When an Ti atom inserted into amorphous Ni₅₅W₄₅ (relaxation started from the biggest holes in the network, averaged over sites) is calculated with RPBE on r²SCAN geometries (remark: not checked against measurements; a learned potential made the glass), the heat of solution relative to bulk Ti is -0.53 eV and the dissolution energy at the saddle point of the lowest-barrier hop, relative to bulk Ti is 1.95 eV.
When an Al dopant on a Zr site (AlZr) in zirconium disilicide (space group Cmcm) is calculated with optB86b-vdW on r²SCAN geometries (remark: not checked against measurements), the dissolution energy of Al with elemental bulk Al and Zr as reference states is 3.83 eV.
We ran PBEsol on rescaled r²SCAN geometries on one F atom captured by the C monovacancy in tungsten carbide (space group P6̄m2) (F with 6 W and 8 C neighbors, including C vacancy formation, chemical potentials from gaseous F₂ for F and the pure element for C) (remark: not checked against measurements) and found that its E_sol (no ZPE) is 0.86 eV and its ZPE-corrected solution energy (ZPE from r2SCAN) is 0.89 eV.
When a Zn dopant on a Rh site (ZnRh) in rhodium aluminide (space group Pm3̄m) (rich limits from the elemental reference phases or the onset of spontaneous vacancy formation, neglecting secondary compound phases) is calculated with RPBE on r²SCAN geometries (remark: not checked against measurements), the Zn impurity formation energy in the Rh-rich limit, referenced to bulk Zn is 2.42 eV and the Zn impurity formation energy in the Al-rich limit, referenced to bulk Zn is 0.84 eV.
We ran RPBE on r²SCAN geometries on an interstitial Rh atom (Rhᵢ) in niobium diboride (space group P6/mmm) (remark: not checked against measurements; it pushes an atom of B off its site) and found that its heat of solution of Rh from bulk rhodium is 5.79 eV.
We ran PBEsol on r²SCAN geometries on an Ca atom inserted into amorphous SiOCN containing 11% H (in charge state +2, EF = (E_VBM + E_CBM)/2, averaged over the most favourable site per cell) (remark: not checked against measurements; the glass is a bond-switching model) and found that its heat of solution relative to bulk Ca is -1.24 eV and its solution energy relative to a free Ca atom is -3.34 eV.
When a Ni dopant on a Mo site (NiMo) in molybdenum phosphide (space group P6̄m2) (rich limits from the elemental reference phases or the onset of spontaneous vacancy formation, neglecting secondary compound phases) is calculated with PBEsol on r²SCAN geometries (remark: not checked against measurements), the Ni impurity formation energy in the Mo-rich limit, referenced to bulk Ni is 1.58 eV and the Ni impurity formation energy in the P-rich limit, referenced to bulk Ni is 0.06 eV.
We ran r²SCAN+rVV10 on rescaled r²SCAN geometries on interstitial He in OsAl (space group Pm-3m) (most stable site, He next to 2 Os and 4 Al, He taken from He gas) (remark: not checked against measurements) and found that its E_sol (no ZPE) is 5.00 eV and its ZPE-corrected solution energy (ZPE from r2SCAN) is 5.09 eV.
When an interstitial In atom (Inᵢ) in rhodium silicide (space group Pnma) is calculated with RPBE on r²SCAN geometries (remark: not checked against measurements; it pushes an atom of Si off its site), the heat of solution of In from bulk indium is 3.65 eV.
When a Sn dopant on a Ti site (SnTi) in titanium carbide (space group Fm3̄m) is calculated with PBEsol on r²SCAN geometries (remark: not checked against measurements), the dissolution energy of Sn with elemental bulk Sn and Ti as reference states is 6.59 eV.
When a Ge dopant on a Si site (GeSi) in ruthenium monosilicide (space group Pm3̄m) (rich limits from the elemental reference phases or the onset of spontaneous vacancy formation, neglecting secondary compound phases) is calculated with PBEsol on r²SCAN geometries (remark: not checked against measurements), the Ge impurity formation energy in the Ru-rich limit, referenced to bulk Ge is 0.02 eV and the Ge impurity formation energy in the Si-rich limit, referenced to bulk Ge is 0.94 eV.
When an Ir atom inserted into amorphous LaAlO₃ (in charge state +3, EF = (E_VBM + E_CBM)/2, averaged over the most favourable site per cell) is calculated with DD-PBE0 on r²SCAN geometries (remark: not checked against measurements; a learned potential made the glass), the solution energy relative to a free Ir atom is -3.14 eV.
We ran PBEsol on r²SCAN geometries on an interstitial Na atom (Naᵢ) in Ta₄N₅ (space group I4/m) (remark: not checked against measurements) and found that its heat of solution of Na from bulk sodium is 0.51 eV.
We ran RPBE on r²SCAN geometries on interstitial Cd in V2N (space group P-31m) (remark: not checked against measurements) and found that its heat of solution of Cd from bulk cadmium is 7.42 eV.
We ran DFT-r2SCAN on a Cd dopant on a B site (CdB) in tantalum diboride (space group P6/mmm) (remark: not checked against measurements; the ideal crystal is unstable in this method) and found that its dissolution energy of Cd with elemental bulk Cd and B as reference states is 6.79 eV.
We ran PBEsol on r²SCAN geometries on an interstitial Cr atom (Crᵢ) in tantalum (space group P4₂/mnm) (remark: not checked against measurements) and found that its heat of solution of Cr from bulk chromium is 2.41 eV.
When a Ti dopant on a Pt site (TiPt) in platinum dialuminide (space group Fm3̄m) is calculated with PBEsol on r²SCAN geometries (remark: not checked against measurements), the dissolution energy of Ti with elemental bulk Ti and Pt as reference states is 4.35 eV.
We ran PBEsol on r²SCAN geometries on a Sc dopant on an Al site (ScAl) in nickel monoaluminide (space group Pm3̄m) (rich limits from the elemental reference phases or the onset of spontaneous vacancy formation, neglecting secondary compound phases) (remark: not checked against measurements) and found that its Sc impurity formation energy in the Ni-rich limit, referenced to bulk Sc is -0.81 eV and its Sc impurity formation energy in the Al-rich limit, referenced to bulk Sc is 0.30 eV.
We ran rev-vdW-DF2 on r²SCAN+rVV10 geometries on one Ne atom in amorphous phase of ZrSiO₄ (min.-energy site, 1 cell, d(center–nearest atom) = 2.81 Å in pristine glass, min. contact d(Ne···O) = 2.83 Å) (remark: not checked against measurements; a learned potential made the glass) and found that its incorporation energy E_inc (free-gas reference, negative means bound) is -0.08 eV.
We ran DFT-r2SCAN on an Zn atom inserted into amorphous Ni₅₀Ta₅₀ (relaxation started from the biggest holes in the network, averaged over sites) (remark: not checked against measurements; a learned potential made the glass) and found that its heat of solution relative to bulk Zn is 0.68 eV and its dissolution energy at the saddle point of the lowest-barrier hop, relative to bulk Zn is 1.90 eV.
We ran optB86b-vdW on r²SCAN geometries on an Al dopant on a Ti site (AlTi) in titanium disilicide (space group Cmcm) (rich limits from the elemental reference phases or the onset of spontaneous vacancy formation, neglecting secondary compound phases) (remark: not checked against measurements) and found that its Al impurity formation energy in the Ti-rich limit, referenced to bulk Al is 3.62 eV and its Al impurity formation energy in the Si-rich limit, referenced to bulk Al is 1.92 eV.
We ran DFT-r2SCAN on an extra W atom in amorphous GeS2 (charge +3, Fermi level at mid-gap, mean over cells' lowest sites) (remark: not checked against measurements; a learned potential made the glass; charge or spin leaves the guest in some cells; the guest binds to a flaw of the glass in some cells) and found that its heat of solution relative to bulk W is 2.57 eV and its solution energy relative to a free W atom is -5.35 eV.
When Bi on Ni's site in NiSi (space group Pnma) is calculated with DFT-r2SCAN (remark: not checked against measurements), the dissolution energy of Bi with elemental bulk Bi and Ni as reference states is 6.56 eV.
When an Os dopant on a Si site (OsSi) in tantalum disilicide (space group P6₂22) (rich limits from the elemental reference phases or the onset of spontaneous vacancy formation, neglecting secondary compound phases) is calculated with PBEsol on r²SCAN geometries (remark: not checked against measurements), the Os impurity formation energy in the Ta-rich limit, referenced to bulk Os is 1.25 eV and the Os impurity formation energy in the Si-rich limit, referenced to bulk Os is 2.12 eV.